Simulation summary

r²SCAN+rVV10 run on monoclinic strontium gallium selenide (SrGa4Se7) (Pc), (100) surface plane finished: surface energy = 0.5 J/m2
DFT (r2SCAN) run on tetragonal intermetallic Ta5Re3 (P4/mmm), (001) surface plane finished: surface energy = 3.6 J/m2
DFT (r2SCAN) run on Sr2Mn2O5 (Pbam), (110) surface finished: surface energy = 1.3 J/m2
DFT (r2SCAN) run on Li2CuIn (F-43m), (111) surface finished: surface energy = 0.8 J/m2
DFT (r2SCAN) run on orthorhombic intermetallic Hf2Sn (Pnma), (010) surface plane finished: surface energy = 1.6 J/m2
DFT (r2SCAN) run on trigonal yttrium iridium oxide (YIr2O6) (P-31m), (10-12) surface plane (remark: perhaps lowered by a distortion) finished: surface energy = 1.3 J/m2
r²SCAN+rVV10 run on BaAgTeF (P4/nmm), (101) surface finished: surface energy = 0.6 J/m2
DFT (r2SCAN) run on monoclinic zirconium niobium carbide (Zr2NbC) (C2/m), (201) surface plane (remark: perhaps lowered by a distortion) finished: surface energy = 1.4 J/m2